Simulation summary

| compound | space group | case | theory | remark | calculated Eg^dir [eV] | observed |
|---|---|---|---|---|---|---|
| orthorhombic KNa2S3 | No. 38 | uniaxial strain ε = +2.25% along [100] | HSE06@PBE | - | 2.655 | - |
| monoclinic ordered Cd0.5Zn0.5O | No. 8 | (001) plane strained biaxially by -3%, remaining dimensions unchanged | GGA-PBE | doubtful: the gap is so narrow that the bands may be crossed or inverted | 0.070 | - |
| triclinic SrCsI3 | No. 1 | - | PBE0@PBE | - | 5.537 | - |
| In2O3 | Pbca | +0.75% shear strain between [100] and [001] | PBE0 | - | 3.353 | unstrained In2O3 (bixbyite, Ia-3): band gap = 2.9 eV |
| orthorhombic Ga3In2P2As3 | No. 44 | -4.5% uniaxial deformation along [001], cell otherwise fixed | GGA-PBEsol | - | 0.567 | - |
| cubic PbSnSr2O6 | No. 225 | - | r²SCAN | - | 0.461 | - |
| monoclinic In2GeHfO7 | No. 8 | - | HSE06@PBE | - | 4.152 | - |
| tetragonal BeSeO4 | No. 82 | same cell size and shape as BeSO4 | GW (G0W0 from PBE) | - | 7.681 | - |
| trigonal AlBN2 | No. 164 | under 8 GPa | rev-vdW-DF2 | - | 1.270 | - |
| InB3N2As2 | R3m | on the lattice of GaB3N2As2 | LDA | - | 0.150 | - |
| rhombohedral AlYO3 | No. 167 | - | AM05 | - | 5.106 | - |
| monoclinic Ti2ZrO6 | No. 5 | - | HSE06 | - | 5.503 | - |
| Al2NP | P3m1 | +1% biaxial strain in the (0001) plane | B3LYP | - | 1.025 | - |
| orthorhombic ordered Hf0.25Zr0.75O2 | No. 71 | - | HSE06 | - | 5.240 | - |
| trigonal HgCd2S2Se | No. 156 | biaxially strained by -0.8% in the (0001) plane | GGA-PBEsol | doubtful: the gap is so narrow that the bands may be crossed or inverted | 0.067 | - |
| tetragonal Sc2CaSi2 | No. 99 | - | HSE06 | - | 0.993 | - |